At the LAK on r2SCAN geometries level, an O atom (neighbours Ga at 1.85 Å (which has 3 O), Zn at 2.02 Å (4 O), In at 2.03 Å (4 O); 3.4 Å from the defect) at an O vacancy (charge +1; the missing O was bonded to 2 In, 1 Ga and 1 Zn; nearest metals Ga at 1.8 Å, Zn at 2.3 Å, In at 2.4 Å, In at 3.1 Å and Ga at 3.7 Å) in low-density a-InGaZnO4 (ρ = 5.24 g/cm³) (remark: not checked against measurements; a learned potential made the glass; this form is never the stable one in HSE06) shows a ¹⁷O Fermi contact term of -69.2 MHz, a principal ¹⁷O hyperfine coupling constant of smallest magnitude of -60.3 MHz, a ¹⁷O hyperfine coupling A_yy (intermediate-magnitude principal value) of -61.2 MHz and a largest-magnitude principal component of the oxygen-17 hyperfine interaction of -86.0 MHz.

According to PBEsol ΔSCF on r2SCAN+rVV10 geometries, an O atom (bonded to C, and to 2 Mo of the surface) of intact adsorbed CF3COOH on uncovered (110) face of molybdenum (areal coverage of 0.89 per square nanometer) (remark: not checked against measurements) has an O 1s core-electron binding energy shift (ΔCEBE) relative to O bound to C in an isolated CF3COOH molecule once the adsorbate-free substrate's work function is added of -3.12 eV.